DFT results

* monoclinic HfO2 (P21/c), interstitial C, charge -1, spin 1/2, about C1 symmetry, nucleus: Hf with 7 O at 2.05 to 2.24 Å, 4.79 Å from the atom with the most spin: DFT-HSE06 (remark: this charge is never the stable one; the isotropic part lacks core polarization) isotropic ¹⁷⁷Hf hyperfine coupling a 10.2 MHz, axial ¹⁷⁷Hf hyperfine coupling b (A∥ = a + 2b) 0.86 MHz